1. barium tritelluride in P-42₁m, no. 113: SCAN (remark: doubtful: this method may have relaxed the cell to another structure than the given one) calculated Eg 1.11 eV
2. MgZnSe₂ in R-3m, no. 166, +2% biaxial strain in the (0001) plane, other dimensions held: HSEsol calculated Eg 1.11 eV
3. antifluorite rubidium selenide in Fm-3m, no. 225, +1.5% biaxial strain in the (001) plane, other dimensions held: r²SCAN calculated Eg 2.14 eV
4. lithium hydrogen difluoride in I4/mcm, no. 140: GGA-PBEsol calculated Eg 7.89 eV